Simulation summary

When hexagonal WMnP₂ (tungsten manganese phosphide) in P6₃/mmc is calculated with r2SCAN, the interband ε2 at 0.5 eV is 45, the interband ε2 at 0.75 eV is 38, the interband ε2 at 1 eV is 32, the interband ε2 at 1.25 eV is 24, the interband ε2 at 1.5 eV is 21 and the interband ε2 at 2 eV is 19.
When cubic intermetallic YScAuIn in F4̄3m is calculated with r2SCAN, the interband ε2 at 0.5 eV is 52, the interband ε2 at 0.75 eV is 17, the interband ε2 at 1 eV is 16, the interband ε2 at 1.25 eV is 16, the interband ε2 at 1.5 eV is 16 and the interband ε2 at 2 eV is 12.
We ran r2SCAN on orthorhombic Zn₃Pt₂RhZr₂Y in Amm2 and found that its interband ε2 at 3 eV is 15 and its interband ε2 at 5 eV is 8.4.
When orthorhombic intermetallic BaPdCuAl₅ in Imm2 is calculated with r2SCAN, the interband ε2 at 3 eV is 15 and the interband ε2 at 5 eV is 5.0.
We ran r2SCAN on monoclinic intermetallic Rh₂Zn₂Al₇ in C2/m and found that its interband ε2 at 3 eV is 19 and its interband ε2 at 5 eV is 9.4.
We ran r2SCAN on Sc6CuAu5 in Cmmm and found that its interband ε2 at 3 eV is 7.6 and its interband ε2 at 5 eV is 8.1.
We ran r2SCAN on tetragonal intermetallic Hf₄Ru₃Ir in I4/mmm and found that its interband ε2 at 0.5 eV is 56, its interband ε2 at 0.75 eV is 30, its interband ε2 at 1 eV is 22, its interband ε2 at 1.25 eV is 19, its interband ε2 at 1.5 eV is 17 and its interband ε2 at 2 eV is 19.
When Ca8PdSn2 in C2/m is calculated with r2SCAN, the interband ε2 at 0.5 eV is 36, the interband ε2 at 0.75 eV is 32, the interband ε2 at 1 eV is 25, the interband ε2 at 1.25 eV is 22, the interband ε2 at 1.5 eV is 14 and the interband ε2 at 2 eV is 14.
We ran r2SCAN on orthorhombic intermetallic Sr₂PdZn₃ in Fmmm and found that its interband ε2 at 3 eV is 4.8 and its interband ε2 at 5 eV is 2.7.
When orthorhombic intermetallic SrAu in Cmcm is calculated with r2SCAN, the interband ε2 at 3 eV is 6.8 and the interband ε2 at 5 eV is 4.6.
We ran r2SCAN on monoclinic intermetallic La₂PdCu₆Al₃ in P2/m and found that its interband ε2 at 0.5 eV is 113, its interband ε2 at 0.75 eV is 55, its interband ε2 at 1 eV is 37, its interband ε2 at 1.25 eV is 25, its interband ε2 at 1.5 eV is 17 and its interband ε2 at 2 eV is 11.
We ran r2SCAN on Sn in P63/mmc and found that its interband ε2 at 3 eV is 6.2 and its interband ε2 at 5 eV is 1.3.
We ran r2SCAN on tetragonal La₂Pd₄Ga₃Sb (lanthanum palladium gallium antimonide) in P4̄m2 and found that its interband ε2 at 0.5 eV is 75, its interband ε2 at 0.75 eV is 57, its interband ε2 at 1 eV is 36, its interband ε2 at 1.25 eV is 29, its interband ε2 at 1.5 eV is 21 and its interband ε2 at 2 eV is 15.
When Ta4MnNi in I422 is calculated with r2SCAN, the interband ε2 at 3 eV is 20 and the interband ε2 at 5 eV is 13.
When Ti4CoGe in P4/mcc is calculated with r2SCAN, the interband ε2 at 3 eV is 20 and the interband ε2 at 5 eV is 9.8.
We ran r2SCAN on CaAg2Au10 in Fmmm and found that its interband ε2 at 3 eV is 7.4 and its interband ε2 at 5 eV is 5.0.
We ran r2SCAN on tetragonal Ca₂Pt₃InGe₄ (calcium platinum indium germanide) in P4̄m2 and found that its interband ε2 at 0.5 eV is 58, its interband ε2 at 0.75 eV is 39, its interband ε2 at 1 eV is 22, its interband ε2 at 1.25 eV is 15, its interband ε2 at 1.5 eV is 15 and its interband ε2 at 2 eV is 11.
When rhombohedral intermetallic ScNiRu₂Ga₄ in R3̄m is calculated with r2SCAN, the interband ε2 at 3 eV is 10 and the interband ε2 at 5 eV is 7.8.
When tetragonal intermetallic La₂Ni₄InSn₃ in P4̄m2 is calculated with r2SCAN, the interband ε2 at 3 eV is 8.9 and the interband ε2 at 5 eV is 7.6.
When tetragonal intermetallic Ba₂MgAg₄In₃ in P4̄m2 is calculated with r2SCAN, the interband ε2 at 0.5 eV is 60, the interband ε2 at 0.75 eV is 42, the interband ε2 at 1 eV is 35, the interband ε2 at 1.25 eV is 26, the interband ε2 at 1.5 eV is 21 and the interband ε2 at 2 eV is 13.
When orthorhombic LuZrGe₄ (lutetium zirconium germanide) in Amm2 is calculated with r2SCAN, the interband ε2 at 3 eV is 18 and the interband ε2 at 5 eV is 12.
When tetragonal intermetallic VNiGa₂ in P4/mmm is calculated with r2SCAN, the interband ε2 at 0.5 eV is 21, the interband ε2 at 0.75 eV is 30, the interband ε2 at 1 eV is 39, the interband ε2 at 1.25 eV is 34, the interband ε2 at 1.5 eV is 31 and the interband ε2 at 2 eV is 31.
When tetragonal CaPd₄Sb₂ (calcium palladium antimonide) in P4₂/mnm is calculated with r2SCAN, the interband ε2 at 0.5 eV is 79, the interband ε2 at 0.75 eV is 75, the interband ε2 at 1 eV is 47, the interband ε2 at 1.25 eV is 26, the interband ε2 at 1.5 eV is 18 and the interband ε2 at 2 eV is 13.
When BaNiAl9 in P63/mmc is calculated with r2SCAN, the interband ε2 at 3 eV is 18 and the interband ε2 at 5 eV is 4.6.